{"compound": "tetragonal Be4CdS5", "space_group": "I-4m2", "method": "MN15-L", "electron effective mass m* [m0]": 0.40}
{"compound": "MnCoTe", "space_group": "F-43m", "method": "r2SCAN meta-GGA", "length of lattice vector a [Å]": 5.845, "calculated density [g/cc]": 8.030, "⟨d_NN⟩ [Å]": 2.531, "shortest Mn–X distance (X in the first shell) [Å]": 2.531, "longest Mn–X distance (X = first-shell neighbor) [Å]": 2.531}